Simulation summary

| Crystal | Symmetry | System | expt. | Method | Remark | Result |
|---|---|---|---|---|---|---|
| CdAs2 | I4122 | under uniaxial strain of -1.6% in the [001] direction | - | PBEsol | - | lowest zone-center optical phonon frequency (negative if imaginary) 46.71 cm^-1 |
| AgIn4AlSe8 | P-42m | - | - | DD-r2SCANH | - | theoretical band gap Eg 1.66 eV |
| K2SCl6 | Fm-3m | - | - | HSE06 | - | cell parameter a 9.857 Å; calculated density 2.240 g/cm^3; average distance from each atom to its closest neighbor 2.563 Å |
| NdInOSe2 | P4/nmm | - | - | PBEsol | - | net magnetic moment μ 0.58 μ_B/atom |
| CaBiTe3 | C2/m | - | - | LDA | doubtful: the gap is so narrow that the bands may be inverted | harmonic mean of the directional hole effective masses 0.292 m_e |
| KN3 | R-3m | - | KN3 (I4/mcm): formation enthalpy = -0.33 kcal/mol | WC | - | formation energy -0.32 eV/atom |
| ordered Hf1.5Ti0.5Ge | Fmm2 | - | - | PBEsol | - | bulk modulus K 140 GPa |
| NbCo5 | F-43m | pressurized to 6 GPa | - | WC | - | net magnetic moment μ 0.90 μ_B/atom |